Mg5 Nb1 Rh6 in Cmmm, #65; DFT-r2SCAN; mean atomic volume 14.9 Å³/atom
Ag3 F6 Mg1 in P2_1/c, #14; DFT-r2SCAN; mean atomic volume 13.3 Å³/atom
C36 Ga11 In1 N12 Si36 in Cm, #8; DFT-r2SCAN; calculated density 4.08 g/cm^3; decomposition energy (negative if stable) 63 meV atom⁻¹; cohesive energy per atom 5.94 eV/atom
As1 Be1 Ge1 P1 in Cc, #9, C substitutional on As (C(As)); the study of a defect (r²SCAN, against HSE06's band edges); defect formation energy (DFE) with EF at the center of the band gap, under defect-favoring growth conditions 1.91 eV
Cd8 Ge4 P16 Sn3 Zr1 in I-4, #82; r²SCANh; mean atomic volume 23.9 Å³/atom
Ag2In3 in P-3m1, (01-12) surface; DFT-r2SCAN; specific surface energy 0.43 J/m2
Au3 Pd6 Te1 in P2_1/m, #11; DFT-r2SCAN; G-modulus 35 GPa; Young's modulus 99 GPa
MoRu2 in Cmcm, (311) surface; DFT-r2SCAN; workfunction 4.72 eV
Cu32Hg15CrO64 in I-4; r²SCAN+U (remark: the magnetic order is undecided); magnetic moment 0.03 μB/atom
Fe1 Pd5 (151) in Cmmm, #65; DFT-r2SCAN; workfunction 4.80 eV
Ba5Zn2(BO3)4F2 in C2/c; DFT-HSE06; mean atomic volume 14.7 Å³/atom
Bi1 Gd1 Te3 in R3m, #160; DFT-HSE06; calculated direct gap Eg^dir 1.42 eV